Crystal; System; Theory; Remark; ΔE_diss(0 K) [eV]
BH(NH2) → B(NH2) + H (gas phase); -; ωB97M-V//ωB97X-D3(BJ); not checked against measurements; 2.85
the gas-phase dissociation LaCl3(NCMe) → LaCl2(NCMe) + Cl; NCMe: acetonitrile; B2GP-PLYP-D3(BJ)//ωB97X-D3(BJ); not checked against measurements; 5.17
the gas-phase dissociation HfF2(OH) → HfF2 + OH; -; r2SCAN-D4//ωB97X-D3(BJ); "not checked against measurements; the spin-orbit correction may lower a closed shell slightly too much"; 5.71
SiHClI2 → SiClI2 + H (gas phase); -; PBE0-D3(BJ)//ωB97X-D3(BJ); not checked against measurements; 3.43
TaF2 → TaF + F (gas phase); -; ωB97M-V//ωB97X-D3(BJ); "not checked against measurements; a ground state's spin is unsure"; 6.38
gas-phase dissociation hmds → (CH3)3SiN + SiMe3; parent molecule: bis(trimethylsilyl)aminyl radical; B2GP-PLYP-D3(BJ)//ωB97X-D3(BJ); not checked against measurements; 4.38
gas-phase dissociation HNMe2 → NHMe + CH3; parent molecule: dimethylamine; r2SCAN-D4//ωB97X-D3(BJ); not checked against measurements; 3.05
gas-phase dissociation Co(CO)(NO)(CNMe) → Co(CO)(CNMe) + NO; CNMe: methyl isocyanide; ωB97M-V//ωB97X-D3(BJ); "not checked against measurements; the double hybrid and the other functionals disagree; spin-contaminated"; 1.54
gas-phase dissociation Si(allyl)Cl3 → Si(allyl)Cl2 + Cl; -; PBE0-D3(BJ)//ωB97X-D3(BJ); not checked against measurements; 4.66
the gas-phase dissociation Se(NMe2)(OH) → Se(OH) + NMe2; -; CCSD(T)//ωB97X-D3(BJ); not checked against measurements; 2.32
TaF3Cl → TaF2Cl + F (gas phase); -; ωB97M-V//ωB97X-D3(BJ); not checked against measurements; 5.71
the gas-phase dissociation Nb(NtBu)(OH)3 → Nb(NtBu)(OH)2 + OH; -; ωB97M-V//ωB97X-D3(BJ); not checked against measurements; 5.00
reaction Ga(OAc)(g) → Ga(g) + OAc(g); -; CCSD(T)//ωB97X-D3(BJ); not checked against measurements; 4.76
gas-phase InH(OH)2 fragmentation yielding InH(OH) and OH; -; r2SCAN-D4//ωB97X-D3(BJ); not checked against measurements; 3.59
C2F5CH2OH → CF3CFCH2OH + F (gas phase); parent molecule: 2,2,3,3,3-pentafluoro-1-propanol; ωB97M-V//ωB97X-D3(BJ); not checked against measurements; 5.07
the gas-phase dissociation SiBrI3 → SiBrI2 + I; -; ωB97M-V//ωB97X-D3(BJ); not checked against measurements; 2.83